Task: estimate the r2SCAN ΔSCF on r2SCAN+rVV10 geometries result for a C atom (bonded to H, 2 C and Zr; one of 5 alike) of intact adsorbed ZrCp(NMe2)3 on clean TiN(100) surface (adsorption density 0.86 nm⁻²) (remark: not checked against measurements; the hole is probably overscreened in this small cell; a charge-transfer final state, so the main line may lie higher).
Answer: core-level C 1s binding-energy shift (relative to C bonded to H, 2 C and Zr in gaseous ZrCp(NMe2)3, after adding the adsorbate-free surface's work function) -1.70 eV and final-state (screening) part of the C 1s shift (relative to C bonded to H, 2 C and Zr in gaseous ZrCp(NMe2)3, after adding the adsorbate-free surface's work function) -1.89 eV

Task: estimate the r2SCAN-D4//ωB97X-D3(BJ) result for the gas-phase ion-pair formation e⁻ + MoSCl2 → MoCl2⁺ + S⁻ + e⁻ (remark: not checked against measurements).
Answer: thermochemical threshold at 0 K 11.18 eV